In experiments on B1 N1 (F-43m), the electronic permittivity is 4.5 (zincblende).
Task: estimate the GGA-PBE result for B1 N1 (space group F-43m).
Answer: mean electronic relative permittivity 4.547

Q: What does r2SCAN+D3(BJ) give for the S_Se defect (site 1 of 3) in nevskite (BiSe) (substitution level 1/18)?
A: The lattice constant a is 4.204 Å, the lattice constant c is 23.38 Å, the mean distance from the doped site to its 3 nearest neighbours is 2.764 Å and the change in volume per atom is -0.445 %.

Q: What does SevenNet-l3i5+D3(BJ) (machine-learned potential) give for Ge1 O6 Ti2 (space group C2)?
A: The shear modulus (Hill average) is 12.33 GPa, the Young's modulus (Hill average) is 28.95 GPa, the highest zone-centre vibration of the computed cell is 939.8 cm⁻¹, the Poisson's ratio (Hill average) is 0.174, the longitudinal speed of sound in a polycrystal is 3.248 km/s and the transverse speed of sound in a polycrystal is 2.040 km/s.

Q: What does r2SCAN+D3(BJ) give for a sheet of AgP2VSe6 (space group C2) (1 layer) (remark: doubtful: the reference from which the result counts may be unsound)?
A: The cleavage energy is 0.26 J/m².

Task: estimate the GGA-PBE result for the Pb_Sc defect in Al1 In1 N4 Sc2 (space group C2/m) (substitution level 1/8).
Answer: substitution energy 7.24 eV

Q: What does GGA-PBEsol give for the (100) surface of Nd2CuO4 (space group I4/mmm) (5.8 Å film)?
A: The surface energy is 1.20 J/m².

Q: What does r2SCAN+D3(BJ) give for the neutral Vac_N defect (next to 1 Ge) in Ge1 Mg1 N2 (space group P3m1) (36-atom host supercell) (remark: doubtful)?
A: The net spin moment of the cell is 0.144 μB and the largest spin moment on one atom is 0.005 μB.

Q: What does DFT-LDA give for Al1 Co2 Fe1 (space group P4/mmm) (remark: doubtful: the average over energy may be far from the value at the Fermi level itself, and can even change the other way)?
A: The density of states within about 0.4 eV of the Fermi level is 0.703 states/eV per atom and the spin polarisation near the Fermi level is -19.85 %.

Q: What does revPBE+D3(BJ) give for a freestanding sheet of Bi1 Sb1 Se1 Te2 (space group R3m) (number of layers: 2) (remark: doubtful)?
A: The ionization potential is 4.96 eV.

Task: estimate the DFT-LDA result for the neutral Vac_As defect (site 4 of 4) in As4 In5 N1 (space group Cm) (30-atom host supercell).
Answer: density of states within about 0.4 eV of the Fermi level 0.144 states/eV per atom

Task: estimate the PET-OMat-S+D3(BJ) (machine-learned potential) result for Al2 Ga1 S1 Se2 (space group Cm).
Answer: volume 23.5 Å³ per atom

Q: What does GGA-PBE give for a thin (001)-oriented layer of N5 Ta3 (around 10 angstroms thick, outermost tantalum swapped out for vanadium)?
A: The electron affinity is 4.51 eV.

Q: What does rev-vdW-DF2 give for a sheet of ZnSnS2 (space group R3m) (2 layers)?
A: The mean distance to the nearest neighbour is 2.441 Å, the height between the outermost atoms is 12.54 Å and the mean spacing of the layers is 7.772 Å.

Q: What does r2SCANh+D4 give for In8O11N (space group P1) (middle pair)?
A: The net spin moment of the cell is 2 μB and the largest spin moment on one atom is 0.697 μB.

Task: estimate the GGA-PBE result for the (110) facet of chalcopyrite CuAlS2 (film thickness 5.6 Å).
Answer: electron affinity 4.53 eV

Q: What does GGA-PBEsol give for C1 P1 Ti1 W1 (space group R3m)?
A: The lattice constant a is 3.134 Å and the lattice constant c is 17.56 Å.

Q: What does PW91 give for the (001) facet of γ-LiAlO2 (film thickness 6.3 Å)?
A: The ionization potential is 6.44 eV.

Q: What does r2SCAN+rVV10 give for a neutral Nb vacancy in Nb2CAs MAX phase (space group P63/mmc) (32-atom cell)?
A: The density of states within about 0.4 eV of the Fermi level is 0.277 states/eV per atom.

Task: estimate the optB88-vdW result for the (010) surface of HfZr2TiN2 (space group Amm2) (11.4 Å film) (remark: doubtful: it includes the strain energy of another functional's geometry).
Answer: surface energy 2.50 J/m²

Task: estimate the PBE+D3(BJ) result for a freestanding sheet of Hf1 S2 Se2 Ti1 (space group Pm) (1 monolayer).
Answer: mean distance to the nearest neighbour 2.496 Å, height between the outermost atoms 3.055 Å, lattice constant a 3.557 Å and lattice constant b 6.152 Å

Task: estimate the SCAN result for the neutral Vac_Zn defect in Mg1 O2 Zn1 (space group R-3m) (28-atom cell, μ_i = μ_i(pure element)) (remark: doubtful: it includes the strain energy of another functional's geometry).
Answer: defect formation energy 5.37 eV

Measurements on GeO2 (phase not stated) find a formation enthalpy of -580 kJ/mol (298 K).
Task: estimate the GGA-PBE result for α-PbO2-type GeO2 (space group Pbcn).
Answer: energy of formation -1.53 eV per atom

Q: What does GGA-PBE give for Al2 In1 N5 Sc2 (space group Cm)?
A: The mean electron mass is 0.56 electron masses.

Q: What does PBE+D3(BJ) give for a neutral Sn vacancy (next to 3 S and 3 Te) in Sn2S2SeTe (space group P3m1) (24-atom cell)?
A: The density of states within about 0.4 eV of the Fermi level is 0.249 states/eV per atom.